DFT-HSE06 predicts that Ca2MnBiO6 (C2/m) has a theoretical bandgap of 0.00 eV.
HISS gives the (100) surface plane of Zn$_3$STe$_2$ (Imm2, #44) (thickness t = 12.4 Å) a theoretical bandgap of 3.14 eV.
DFT-HSE06 predicts that the magnesium mercury sulfide MgHg$_2$S$_3$ (Cmc2$_1$, #36) has a theoretical bandgap of 1.73 eV.
DFT-HSE06 gives a (001)-cut slab of hafnium vanadium oxide HfVO$_4$ (thickness ≈ 10 Å, indexed as {110} in the underlying tetragonal cell, Se substituted for the outermost O) a theoretical bandgap of 0.00 eV.
DFT (LDA) gives the (010) surface plane of lead iron bismuth oxide Pb$_2$FeBiO$_6$ (C2/m, #12) (thickness t = 11.3 Å) (remark: not the ground state) a theoretical bandgap of 0.27 eV.
DFT-HSE06 predicts that CoSeS (P213) has a theoretical bandgap of 0.00 eV.
DFT-r2SCAN predicts that Y2CdMgAs2O2 (P-4m2) has a theoretical bandgap of 1.45 eV.
DFT-HSE06 gives the (100) facet of terbium rhodium germanide (TbRh2Ge2) (I4/mmm, #139) (8.2 Å film) a theoretical bandgap of 0.00 eV.
DFT-HSE06 predicts that the (10$\bar{1}$1) surface plane of Ti$_6$NO (P$\bar{3}$1c, #163) (thickness t = 8.0 Å) has a theoretical bandgap of 0.00 eV.
HSE12s gives CuCd$_2$GaTeS$_3$ (Cm, #8) a theoretical bandgap of 1.86 eV.
DFT-PBEsol predicts that a (100)-cut slab of barium ruthenium iridium arsenide BaRuIrAs$_2$ (thickness ≈ 8 Å, Rh substituted for the outermost Ru) has a theoretical bandgap of 0.00 eV.
DFT-HSE06 gives HfZr$_7$C$_4$N (R3m, #160) a theoretical bandgap of 0.00 eV.
DFT-HSE06 gives intermetallic Rh$_5$NiAl$_4$ (P4/mmm, #123) a theoretical bandgap of 0.00 eV.
GAM gives the (11$\bar{2}$0) surface plane of cadmium tin sulfide CdSnS$_2$ (P6$_3$mc, #186) (thickness t = 9.9 Å) a theoretical bandgap of 1.68 eV.
DFT-PBEsol gives the (100) surface plane of intermetallic Ir$_2$CoZn (I$\bar{4}$m2, #119) (thickness t = 3.7 Å) a theoretical bandgap of 0.00 eV.
vdW-DF-cx predicts that the (010) surface of La5CoAu2 (Pbam) (12.4 Å film) has a theoretical bandgap of 0.00 eV.
DFT-r2SCAN gives the (010) surface plane of intermetallic CaY$_3$Bi$_4$ (P2/c, #13) (thickness t = 8.8 Å) a theoretical bandgap of 0.00 eV.
DFT-HSE06 predicts that the (101) surface plane of intermetallic Ni$_3$CuAl$_2$ (P4/mmm, #123) (thickness t = 8.2 Å) has a theoretical bandgap of 0.00 eV.
DFT-HSE06 gives the (100) surface of CeCuOTe (P4/nmm) (4.0 Å film) (remark: doubtful) a theoretical bandgap of 1.44 eV.
vdW-DF-cx predicts that the (010) surface plane of pyrite-type palladium diselenide (thickness t = 6.0 Å) has a theoretical bandgap of 0.00 eV. Experiment gives bulk PdSe2 (Pbca) a band gap of 0.4 eV (thermal gap).
DFT-r2SCAN gives the (100) surface plane of intermetallic Y$_2$Ni$_2$Ga (Immm, #71) (thickness t = 4.1 Å) a theoretical bandgap of 0.00 eV.
DFT (LDA) gives the (110) surface of ScRhPtZn (F-43m) (4.4 Å film) a theoretical bandgap of 0.00 eV.
HSEsol predicts that a (010)-cut slab of intermetallic Au$_4$CuGa (thickness ≈ 11 Å, indexed as {001} in the underlying tetragonal cell, Pt substituted for the outermost Au) has a theoretical bandgap of 0.00 eV.
sX-LDA predicts that the (100) surface plane of CsPO$_2$H$_2$ (Pnma, #62) (thickness t = 12.7 Å) has a theoretical bandgap of 5.89 eV.
TASK predicts that intermetallic BaSrMgPd (R3m, #160) has a theoretical bandgap of 0.00 eV.
DFT (LDA) predicts that GaAl$_3$AsP$_2$Bi (Cm, #8) (remark: doubtful: the gap is so narrow that the bands may be crossed or inverted) has a theoretical bandgap of 0.10 eV.
HSE12s predicts that a 2D sheet of CrSeI (P2$_1$/m, #11) (layer number N = 1) has a theoretical bandgap of 1.62 eV.
DFT-HSE06 predicts that intermetallic Au$_3$In$_5$Sn (Imm2, #44) has a theoretical bandgap of 0.00 eV.
DFT-HSE06 gives a (001)-cut slab of intermetallic NbRh (thickness ≈ 11 Å, Zr substituted for the outermost Nb) a theoretical bandgap of 0.00 eV.
DFT-PBEsol gives the (001) surface plane of TiTa$_2$Ge$_3$Si$_3$ (C2, #5) (thickness t = 20.0 Å) a theoretical bandgap of 0.00 eV.
HSE06+D3(BJ) predicts that a 2D sheet of Nb$_2$CSSe (P3m1, #156) (layer number N = 1) has a theoretical bandgap of 0.00 eV.
optB86b-vdW gives intermetallic Mg$_8$Bi (I4/mmm, #139) a theoretical bandgap of 0.00 eV.